Within HSE06 ΔSCF on r²SCAN+rVV10 geometries, a surface Al atom (bonded to 3 O, and to N of the adsorbate; 0.5 Å above the adsorbate-free surface's top heavy atom) beside the adsorbed product of the step SiMe3(NMe2) → SiMe3* + NMe2* on clean (0001) face of Al2O3 in the alpha phase (adsorbed at a surface density of 0.73 × 10¹⁴ per cm²) (remark: its lab check passed, but had no case like this; its calibration, in a metal, may not carry over; the product may have lower forms) is found to have a core-level Al 2p3/2 binding energy (from the vacuum level of the adsorbate-free surface, calibrated to one measured line) of 77.02 eV.